DFT results

| Crystal | Space group | Case | Functional | Remark | E_surf [J/m2] | experimental value |
|---|---|---|---|---|---|---|
| trigonal InAlNSb (11-20) | No. 156 | film thickness 9.7 Å | DFT (r2SCAN) | - | 0.15 | - |
| orthorhombic YScInN3 (010) | No. 44 | film thickness 4.7 Å | r2SCAN+rVV10 | doubtful: it includes the strain energy of another functional's geometry | 1.22 | - |
| tetragonal Fe2CoO3 (001) | No. 139 | film thickness 12.6 Å | DFT-PBE | doubtful: it includes the strain energy of another functional's geometry | 0.49 | - |
| KNO3 | R3m | (11-20) surface, 5.5 Å film | DFT (r2SCAN) | - | 0.22 | - |
| monoclinic Zr5C2N3 (100) | No. 12 | film thickness 14.6 Å | DFT-PBE | doubtful: it includes the strain energy of another functional's geometry | 1.84 | - |
| TlBiTe2 | R-3m | (11-20) surface, 6.7 Å film | DFT-PBE | doubtful: it includes the strain energy of another functional's geometry | 0.38 | - |
| monoclinic Ba2CaB2O6 (100) | No. 12 | film thickness 12.6 Å | PBE+D3(BJ) | doubtful: it includes the strain energy of another functional's geometry | 1.17 | - |
| hexagonal HfZrN2 (11-20) | No. 187 | film thickness 4.7 Å | PET-OMAD-S (machine-learned potential) | - | 2.55 | - |
| Ag2PdO2 | Immm | (100) surface, 9.2 Å film | PBE+D2 | doubtful: it includes the strain energy of another functional's geometry | 1.59 | - |
| cubic LuNiZnIn (110) | No. 216 | film thickness 4.6 Å | DFT-PBEsol | - | 1.21 | - |
| rhombohedral Zn2SeTe (11-20) | No. 160 | film thickness 4.2 Å | DFT-PBE | - | 0.18 | - |
| rhombohedral GaBAs2 (11-20) | No. 160 | film thickness 7.4 Å | DFT (LDA) | doubtful: it includes the strain energy of another functional's geometry | 0.73 | - |
| orthorhombic Cd2ZnTe3 (110) | No. 36 | film thickness 4.4 Å | DFT-PBEsol | - | 0.23 | - |
| orthorhombic TiCoCuAl (110) | No. 25 | film thickness 6.5 Å | DFT-PBEsol | - | 1.69 | - |
| SnSiO4 | P-421m | (100) surface, 11.3 Å film | DFT (r2SCAN) | - | 1.06 | - |
| monoclinic IrCoGeSi (100) | No. 4 | film thickness 4.7 Å | PET-OMAD-S (machine-learned potential) | - | 1.42 | - |
| TiTaSiGe | Pmmn | (100) surface, 7.2 Å film | DFT (r2SCAN) | doubtful: it includes the strain energy of another functional's geometry | 1.86 | - |
| monoclinic ZrO2 (001) | - | film thickness 5.3 Å | DFT-PBEsol | doubtful: it includes the strain energy of another functional's geometry | 1.30 | ZrO2 (monoclinic, P21/c): mean surface energy = 1.9 J/m² (surface enthalpy, derived from experimental data) |
| rhombohedral perovskite BiAlO3 (11-20) | - | film thickness 5.4 Å | DFT (r2SCAN) | doubtful: it includes the strain energy of another functional's geometry | 0.72 | - |
| tetragonal Fe2B (101) | - | film thickness 6.4 Å | r2SCAN+rVV10 | doubtful: it includes the strain energy of another functional's geometry | 2.91 | - |
| α-Ti (0001) | - | film thickness 4.6 Å | EAM (force field) | - | 1.29 | Ti (P63/mmc): mean surface energy = 1.7 J/m² |
| alpha-cristobalite SiO2 (001) | No. 92 | film thickness 8.8 Å | DFT-PBEsol | - | 2.05 | SiO2 (phase not stated): mean surface energy = 0.287 J/m² |
| orthorhombic Sr2Si (010) | No. 62 | film thickness 10.3 Å | DFT-PBEsol | doubtful: it includes the strain energy of another functional's geometry | 0.64 | - |
| trigonal Na3ClI2 (11-20) | No. 164 | film thickness 8.8 Å | WC | doubtful: it includes the strain energy of another functional's geometry | 0.20 | - |